formula; symmetry; system; theory; remark; result
slab of Si0.5Ge0.5(100) with OH and H bonded to the Si and Ge atoms of each dimer, respectively, on alternating sides of the row; -; etch step (*Ge)2(*GeH)Si(OH) + HF(g) → (*Ge)(*GeH)SiF(OH) + *GeH (HF breaking the Si-Ge back bond), at the Si that starts bonded to O at 1.66, Ge at 2.38, Ge at 2.39 and Ge at 2.46 Å, whose 2.38 Å bond breaks, 1.22 nm² cell; transition-state theory on HSE06-D3(BJ)//r2SCAN+rVV10 with a ωB97M-V cluster correction; "r2SCAN+rVV10 missed its lab check on barriers; one random arrangement of the alloy"; "log base 10 of the number of barrier crossings per second per open site from the gas at 25 °C and 1 Torr -18.2; log base 10 of the number of barrier crossings per second per open site from the gas at 250 °C and 1 Torr -9.3; log base 10 of the number of barrier crossings per second per open site from the gas at 600 °C and 1 Torr -4.4; log10 of the rate constant in s⁻¹ for passage from the adsorbed state through the TS at 25 °C -18.2; log10 of the rate constant in s⁻¹ for passage from the adsorbed state through the TS at 250 °C -4.8; log10 of the rate constant in s⁻¹ for passage from the adsorbed state through the TS at 600 °C 2.3"
gas-phase ligand-exchange reaction Ta(CH3)3Cl2 + Zn(C2H5)2 → Ta(C2H5)(CH3)3Cl + Zn(C2H5)Cl; -; -; r2SCAN-D4//ωB97X-D3(BJ); not checked against measurements; enthalpy of reaction at 298 K 29.9 kJ mol⁻¹
Mg-for-Cu substitution at the (211) twin boundary in θ-CuAl2; -; 1.36 solute atoms per nm²; RPBE; "not checked against measurements; may include another fault beside the boundary; a lower, rearranged form isn't counted"; segregation energy relative to the equivalent site in bulk CuAl2 (negative if bound), most stable site -0.59 eV
amorphous In-Ga-Zn-O (In:Ga:Zn = 2:1:1); -; "O vacancy (charge +1; the missing O was bonded to 2 In, 1 Ga and 1 Zn; nearest metals Ga at 2.2 Å, Zn at 2.2 Å, In at 2.4 Å, In at 2.7 Å and In at 3.2 Å)"; LAK on r2SCAN geometries; "not checked against measurements; a learned potential made the glass; this form is never the stable one in HSE06"; "overall ESR hyperfine broadening from In, Ga and H nuclei (standard deviation σ) 401.8 mT; standard deviation of the full EPR spectrum due to In, Ga and H hyperfine splittings excluding the largest-contributing nucleus 26.0 mT; spin PR (fraction of the ~170-atom supercell) 0.038"
aqueous [CrO3(C2H5NO2)]; -; "tetrahedral, singlet, ligand bound by 1 carboxyl O, protonated at amine N; ligand, in any protonation state: glycinate"; ωB97M-V/SMD//B3LYP-D4 with 12 explicit outer waters; -; intrinsic atomic orbital charge summed over the explicit outer waters 0.03 e
reaction SiH2I2* → SiHI2* + H* on Si-terminated IrSi(011) (axes b < a < c) precovered with 2.5 CH2CHCH2 per nm²; -; 1.57 nm² cell; r2SCAN+rVV10//rev-vdW-DF2; "the same calculation in rev-vdW-DF2 missed its lab check on clean surfaces' barriers; it binds differently on the clean surface"; change in transition-state energy from the clean surface, with both energies relative to the gas 0.65 eV
bare h-La2O3(0001); -; "O atom (in C5H7O2; bonded to C, and to 3 La of the surface) of reacted acetylacetone (enol) (split into C5H7O2 (on La) and H (on O)), coverage 0.83 per nm²"; r2SCAN+rVV10; other products may be lower; "O–C bond length 1.27 Å; shortest adsorbate–surface O–La distance 2.59 Å; longest O–La bond length to the surface 2.99 Å; height above the topmost non-hydrogen atom of the adsorbate-free surface 1.2 Å"
substitutional Co on Si sites at the (101) twin boundary of C54-TiSi2; -; one solute atom per 0.80 nm², with a the shortest axis and c the longest; GGA-PBEsol; not checked against measurements; energy of the solute at its most stable segregation site minus that on a substitutional site in bulk TiSi2 -1.02 eV
HCl-dosed clean amorphous HfO2, 0.8 HCl/nm²; -; recoil ejection of HfCl from the surface, kick along the outward normal to the group HfCl as a whole, which has 5 Hf-O bonds to the surface and whose Hf lies 2.21 Å below the highest atom, 1.19 nm² cell at 0 K, one trajectory after a recoil of 25.37 eV, the departing fragment being the kicked atoms with any ligands that hung on them, less any that have broken away; r2SCAN molecular dynamics; "may be off, as the trajectory didn't conserve energy well; a learned potential made the glass"; "F_max, restoring force on the departing fragment 7.70 eV/Å; rise of the departing fragment at the greatest force 1.58 Å"
solid Zr(C11H19O2)4 (C11H19O2 has SMILES CC(C)C(=O)C=C([O-])CC(C)(C)C); -; molecular crystal, space group C2/c, 2 formula units per primitive cell, hypothetical packing copied from the Hf analogue; r2SCAN-D4//rev-vdW-DF2; "the same calculation in rev-vdW-DF2 missed its lab check on differences between like compounds; melting and decomposition are ignored; this method overstates metal-organics' vapor pressures, on average over tenfold; a very soft mode may overstate the entropy and pressure"; "base-10 logarithm of the vapor pressure in Pa at 25 °C -7.3; base-10 logarithm of the vapor pressure in Pa at 200 °C 3.5; base-10 logarithm of the vapor pressure in Pa at 250 °C 5.3; base-10 logarithm of the vapor pressure in Pa at 300 °C 6.7; equilibrium sublimation temperature at p = 1 Torr 439 K"
a free-standing (101) film of 6 cation layers cut from tetragonal (P42/nmc) Hf0.5Zr0.5O2; -; indexed on a 3.6 × 3.6 × 5.2 Å cell, Hf and Zr in alternate planes, 1×2 cell, bare, doped with 2 Y for Hf and 1 O vacancy per 90 Å² cell, dopants in the outermost cation layer at the face with the lower vacuum level before doping; r2SCAN+rVV10; "this method missed its lab check; the doped film is only metastable"; segregation energy relative to the middle of the film (negative = favorable) -0.863 eV per Y
aqueous conversion of [La(C6H6O7)(H2O)7]⁺ (capped square antiprismatic, singlet, ligand bound by 2 carboxyl O, protonated at alcohol O and carboxyl O) to [La(C6H6O7)(H2O)5]⁺ (dodecahedral, singlet, ligand bound by 1 alcohol OH and 2 carboxyl O, protonated at carboxyl O and coordinated alcohol O); -; "balanced by liquid water; ligand, in any protonation state: citrate"; r2SCAN-D4/SMD//B3LYP-D4 with no outer waters; not checked against measurements; standard-state Gibbs free energy change (25 °C) -10.7 kJ mol⁻¹
bare β-Si3N4(0001); -; band of the umbrella of CH3 bonded to Si (2 modes per cell) at the reacting site after the step SiMe3(NMe2) → SiMe3* + NMe2*, 1.5 nm² cell; r2SCAN+rVV10; "such values missed their lab check in r2SCAN+rVV10; the product may have lower forms"; "lowest harmonic normal-mode frequency within the band 1271 cm^-1; ν̃_harm of the band's highest-wavenumber component 1286 cm^-1; harmonic wavenumber for polarization perpendicular to the surface 1286 cm^-1; harmonic wavenumber ν̃ probed by an in-plane electric field 1273 cm^-1"
cubic columbium carbide; Fm-3m; vanadium in an interstitial position; optB86b-vdW on r2SCAN geometries; not checked against measurements; heat of solution of V from bulk vanadium 6.32 eV
amorphous In-Ga-Zn-O (In:Ga:Zn = 3:1:1); -; O atom (neighbours Ga at 1.88 Å (which has 5 O), Ga at 2.00 Å (5 O), In at 2.17 Å (6 O)), defect-free, quenched sample 5, 1 eV broadening, energy scale calibrated to ZnO's measured peak; r2SCAN with half a core hole; "such values missed their lab check; a learned potential made the glass"; "O K-edge absorption onset at a cross section of 0.25 Mb 532.19 eV; O K-edge XAS centroid (528–548 eV) 538.51 eV; position of the 1st of 3 absorption peaks at the O K edge 534.4 eV; O K-edge photoabsorption peak location (no. 2 of 3) 536.3 eV; O K-edge XAS peak energy E_peak (3rd of 3) 538.1 eV"
missing In atom near the interface of an Al2O3 film on In0.5Ga0.5As(110); -; 7.0 Å into the In0.5Ga0.5As from interface 2, the lower (110) face of In0.5Ga0.5As against Al2O3, at a site bonded to 4 As; TASK; "one site in one model; the defect moves or rebonds away from this site; the same calculation in HSE06 missed its lab check"; +1/-2 CTL relative to the In0.5Ga0.5As VBM 0.26 eV
reaction SiH3N(CH3)2* → SiH2N(CH3)2* + H* on Ni/Si-terminated NiSi(111) with 1.9 dmap (1-dimethylamino-2-propoxide) per nm² preadsorbed; -; 1.54 nm² cell, dmap: 1-dimethylamino-2-propoxide; harmonic transition-state theory on optB88-vdW//rev-vdW-DF2; "the same calculation in rev-vdW-DF2 missed its lab check on clean surfaces' barriers; the layer has a lower arrangement that the search missed; any barrier to entering the layer is left out; may be too fast, as any rise to the separated fragments isn't counted"; log10(reaction probability per collision from the gas) at 300 °C, site blocking by the layer ignored 0.0
bulk rock salt (Fm-3m) GaN; -; -; r2SCAN on r2SCAN+rVV10 geometries; not checked against measurements; energy relative to bulk wurtzite (P63mc) 929.5 meV per cation
hafnon (hafnium(IV) silicate); -; nearest-neighbor F_O–Al_Si pair, charge -1, spin 1/2, about Cs symmetry, nucleus: O with 1 Si at 1.63 Å and 2 Hf at 2.11 to 2.25 Å, 4.35 Å from the atom with the most spin, mean of 2 alike; DD-PBE0 on HSE06 geometries; this charge is never the stable one; "isotropic ¹⁷O hyperfine constant A_iso -2.28 MHz; anisotropic ¹⁷O hyperfine coupling constant b (A∥ = a + 2b) -0.16 MHz; Voronoi atomic spin population ρ 0.001 electrons"
near-interface V_Se in a-Al2O3/1L WSe2; -; 1.5 Å into the monolayer WSe2 from interface 2, at a site bonded to 3 W, Fermi level at the VBM of monolayer WSe2, against trigonal Se; HISS; "one site in one model; not converged with the cell's size; not checked against measurements"; E_form(q = -2) 6.13 eV
alpha-tin(II) oxide; P4/nmm; nearest-neighbor H_i–N_O pair, charge 0, atom: O with 4 Sn at 2.10 to 2.26 Å, 4.0 Å from the defect; r²SCAN; -; "ground-state Bader charge of O -1.31 e; Bader charge difference Δq of O (defective minus pristine crystal) 0.01 e"
layered hexagonal (held flat) AlN with Zr on 6.25% of the cation sites and compensating vacancies on 2.08% of the cation sites; -; clamped to the wurtzite phase's (0001) plane at -1% biaxial strain, one quasi-random Al44Zr3N48 cell; HSE06 on r2SCAN+rVV10 geometries; not checked against measurements; ΔE vs. wurtzite film 391.5 meV per formula unit
Al4Sb3As; P-43m; F on Sb's site, an ordered alloy, with the pure elements as reservoirs; HSE06; not checked against measurements; "formation energy with the Fermi level at midgap -1.85 eV; stable charge state q at midgap EF 0.00 e; energy of formation for net charge +2 with the electron chemical potential at the VBM -2.51 eV; energy of formation for net charge 0 with the electron chemical potential at the VBM -1.85 eV; energy of formation for net charge -2 with the electron chemical potential at the VBM 0.82 eV"
clean Cu(111) surface; -; F atom (bonded to Ga) of intact adsorbed GaF3, coverage 1.14 per nm²; PBEsol ΔSCF on r2SCAN+rVV10 geometries; its lab check passed, but had no case like this; BE(F 1s) relative to the Fermi edge with single-line experimental calibration 683.20 eV